compound; space group; method; result; measured
calcium cerium nitride CaCe2N3; P6_3/mmc; DFT (r2SCAN); "mass density 6.23 g/cc; energy above the convex hull of competing phases 37 meV per atom; cohesive energy (E_coh) 5.61 eV/atom; DOS at the Fermi level 0.67 per eV per atom"; -
dysprosium gallium sulfide Dy3GaS6; Cmc2_1; HSE06+D3; "mass density 5.73 g/cc; energy above the convex hull of competing phases 11 meV per atom"; density = 5.58 g/cm³ (orthorhombic, X-ray density)
tantalum germanide Ta5Ge3; I4/mcm; DFT (r2SCAN); "mass density 14.15 g/cc; energy above the convex hull of competing phases 21 meV per atom; cohesive energy (E_coh) 6.82 eV/atom; DOS at the Fermi level 0.41 per eV per atom"; -
rubidium copper antimonide Rb2CuSb; Cmcm; DFT (r2SCAN); "mass density 4.07 g/cc; energy above the convex hull of competing phases 17 meV per atom; cohesive energy (E_coh) 2.37 eV/atom"; -